K3Li2Nb5O15 (space group P4bm)
functional: HSE06
calculated band gap: 4.2 eV
measured: band gap = 3.2 eV (298 K)

Cd₂Sn₃O₈ (space group C2/m), temperature: 300, mass of: Cd, mass: 300.0
functional: Boltzmann equation in PET-MAD, on a structure that the potential relaxed and DFT didn't, with Cd's mass set to 300
relative coherence contribution to the lattice thermal conductivity at room temperature (BTE, machine-learned potential, mass of one element modified): 4.53 %
Γ_4ph/Γ_total of heat-carrying modes (300 K, MLIP-based BTE, modified mass for one element): 6.6 %
mean free path above which phonons carry half of the heat at room temperature (Boltzmann transport equation, machine-learned potential, altered mass for one element): 36.9 nm
phonon BTE thermal conductivity in the a direction at room temperature from an ML potential with a modified mass for one atomic species: 4.55 W/(m K)
b-axis lattice thermal conductivity κ_lat at room temperature with mass substitution on one element (machine-learned interatomic potential, phonon BTE): 5.68 W/(m K)
lattice thermal conductivity along the c axis at room temperature (BTE, machine-learning potential) with the atomic mass of one element changed: 7.33 W/(m K)

Si₅C₂N₄ (111̄) (space group Cm)
functional: r2SCAN
remark: may be polar
surface energy per unit area: 3.2 J/m2

ScAl2V8(BO3)11 (space group R32), temperature: 300
functional: Boltzmann equation in r2SCAN
average phonon linewidth-to-frequency ratio at room temperature from the Boltzmann transport equation with r2SCAN: 0.66 %
fractional contribution of intermode tunnelling to κph at room temperature from the phonon Boltzmann equation in r2SCAN: 6.09 %

SiTe₂O₈ (201̄) (space group C2)
functional: r2SCAN
remark: may be polar
surface energy per unit area: 1.3 J/m2

CaGa₃AlThN₆ (110) (space group P1)
functional: PBEsol
surface energy per unit area: 1.3 J/m2

TaFe₂Ru₉Ga₂Al₄ (001) (space group P1̄)
functional: r2SCAN
work function: 4.6 eV

Mg4SbBr5 (space group I41/amd)
functional: r2SCAN+rVV10
bulk modulus B: 34 GPa